1. RuRh₂Pd (space group R-3m, #166), (11-20) face, film thickness 9.4 Å: vdW-DF3-opt2 (remark: doubtful: it includes the strain energy of another functional's geometry) surface energy 2.74 J/m²
2. CrFeSi (space group F-43m), (110) surface, 16.8 Å film: r²SCAN surface energy 3.00 J/m²
3. Ga₂AlAsSe₃ (space group Cm, #8), (010) face, film thickness 7.7 Å: PBEsol (remark: doubtful: the cells may differ in a second way, such as a distortion that only some of them made, so their differences needn't come from the stated change) surface energy 0.41 J/m²
4. BaGeAs (space group P-6m2, #187), (11-20) face, film thickness 18.3 Å: LDA surface energy 0.42 J/m²
5. ZrCoZn (space group P-62m, #189), (10-10) face, film thickness 5.9 Å: r²SCAN surface energy 2.11 J/m²
6. MgMn₂F₆ (space group R-3, #148), (0001) face, film thickness 15.2 Å: MACE-MPA-0 (machine-learned potential) (remark: doubtful: the cell's symmetry or starting geometry may have kept it from a lower structure) surface energy 0.58 J/m²
7. Al₂AsSb (space group R-3m, #166), (010) face, film thickness 5.7 Å: HSE06 (remark: doubtful: it includes the strain energy of another functional's geometry) surface energy 0.82 J/m²
8. Y₅CuGa₄ (space group P4/mmm, #123), (101) face, film thickness 10.2 Å: PBEsol surface energy 1.45 J/m²
9. Sc2N (space group P63mc), (11-20) surface, 9.6 Å film: optPBE-vdW (remark: doubtful: it includes the strain energy of another functional's geometry) surface energy 1.71 J/m²
10. In₃Ga₂PSb₄ (space group Imm2, #44), (100) face, film thickness 8.8 Å: WC (remark: doubtful: it includes the strain energy of another functional's geometry) surface energy 0.46 J/m²
11. AuAsO₃ (space group C2/m, #12), (100) face, film thickness 4.8 Å: SevenNet-l3i5 (machine-learned potential) surface energy 0.36 J/m²
12. Ni2Sn (space group P63/mmc), (10-10) surface, 11.0 Å film: HISS (remark: doubtful: it includes the strain energy of another functional's geometry) surface energy 1.97 J/m²